Simulation summary

* Sb₂Te₃ (antimony(III) telluride) in R-3m, rhombohedral, (0001) plane strained biaxially by +2%, remaining dimensions unchanged: r2SCAN+D3(BJ) energy relative to the unstrained cell 7.435 meV/atom, mean in-plane stress, positive in tension 1.779 GPa
* ordered Ge₀.₂₅Si₀.₇₅ in Pmn2₁, orthorhombic, (010) plane strained biaxially by +3%, remaining dimensions unchanged: SevenNet-l3i5 (machine-learned potential) energy relative to the unstrained cell 22.03 meV/atom, mean in-plane stress, positive in tension 5.167 GPa
* rock-salt indium(III) nitride in Fm-3m, cubic, -2.25% (001) biaxial strain: PBEsol energy relative to the unstrained cell 13.90 meV/atom, mean in-plane stress, positive in tension -8.062 GPa
* TiVSi₂ in Immm, orthorhombic, uniaxial [001] strain of +3%, laterally clamped: MACE-MPA-0 (machine-learned potential) energy relative to the unstrained cell 9.393 meV/atom, uniaxial stress, positive in tension 6.995 GPa